Calculated properties

| Crystal | Space group | Case | Theory | Remark | Effective mass of electrons [m_0] | experiment |
|---|---|---|---|---|---|---|
| IrLi<sub>4</sub>O<sub>4</sub> | I4/m | - | HISS | not the ground state; doubtful | 3.69 | - |
| F<sub>6</sub>InSb | C2/m | uniaxial [100] strain of -3% | LDA | - | 0.54 | - |
| germanium disulfide | P4<sub>2</sub>/nmc | under 2 GPa | PBEsol+D3(BJ) | - | 0.21 | - |
| RbTaBr6 | R-3m | - | HSEsol | - | 1.88 | - |
| cuprous oxide | Pn-3m | - | BEEF-vdW | - | 0.88 | electron mass 0.99 m_e |
| C<sub>6</sub>H<sub>4</sub>ClNO<sub>2</sub> | P-1 | - | HISS | - | 1.50 | - |
| PbPo | F-43m | - | HSE06 | - | 0.48 | - |
| CaY2ZrO6 | R3 | +4.5% shear strain between [0001] and [11-20] | PBEsol | doubtful | 0.65 | - |
| Cs<sub>2</sub>HgRb<sub>2</sub>Sb<sub>2</sub> | R-3m | +2% biaxial strain in (0001), no Poisson relaxation | r2SCAN | - | 0.29 | - |
| CS14 | R-3m | +3% biaxial strain in the (0001) plane | r2SCAN+D3(BJ) | - | 0.59 | - |
| SrCaPt2O6 | C2/m | - | PBEsol | - | 1.12 | - |
| CsGeBiI6 | P312 | - | PBEsol | - | 0.53 | - |
| CsRb2Ag3As2 | R-3m | -1.5% biaxial strain in the (0001) plane | PBEsol | - | 0.25 | - |
| Cs4Ag2PBi | Amm2 | - | PBEsol | doubtful: two programs disagree under PBEsol | 0.35 | - |
| beta-BaHfO<sub>8</sub>P<sub>2</sub> | - | - | LMBJ | - | 0.91 | - |
| 21R-silicon carbide | R3m | under 2 GPa | r2SCAN | - | 0.49 | SiC (alpha, wurtzite, P63mc) at ambient pressure: electron mass 0.6 m_e (300 K) |
| AgTaO3 | Pm-3m | - | LDA (VWN) | - | 0.32 | - |
| CH<sub>4</sub>N<sub>2</sub>Se | Pnma | lattice fixed to that of CH<sub>4</sub>N<sub>2</sub>S | OFR2 | - | 1.50 | - |
| zinc orthotitanate | P4<sub>3</sub>22 | -0.75% biaxial strain parallel to (001) | r2SCAN | - | 1.76 | - |
| AlBiO3 | C2/m | - | mBJ | - | 0.78 | - |
| MoS<sub>3</sub>SeW | - | two-dimensional structure | HSE06 | - | 0.36 | - |
| AtIn | Fm-3m | - | LDA | - | 0.20 | - |
| H<sub>4</sub>N<sub>2</sub>Yb | I4<sub>1</sub>/amd | - | PBEsol | - | 0.39 | - |
| Ca<sub>4</sub>SeSr<sub>2</sub>Te<sub>5</sub> | C2/m | uniaxial [010] strain of +2%, laterally clamped | r2SCAN | doubtful | 0.38 | - |
| BiCsInK | R3m | under 1.5 GPa | LAK | - | 0.48 | - |
| AsHSr | R3m | +0.75% biaxial strain parallel to (0001) | PBEsol+D3 | - | 0.35 | - |
| barium metaniobate | Pmma | -1.2% biaxial strain parallel to (001) | PBEsol | doubtful: the result may have an error that comes from the set-up or the analysis | 0.60 | - |
| Nb2Re2S7Te | Pm | - | HISS | - | 0.77 | - |
| magnesium aluminate spinel | Fd-3m | - | TASK | - | 0.43 | - |
| LaLiTe<sub>2</sub> | R-3m | - | sX-LDA | - | 0.34 | - |
| HgPbS<sub>2</sub> | P2<sub>1</sub>/m | - | LDA | - | 0.15 | - |
| KAg3ZrSe2S2 | Cmm2 | +3% biaxial strain in the (001) plane | PBEsol | - | 0.28 | - |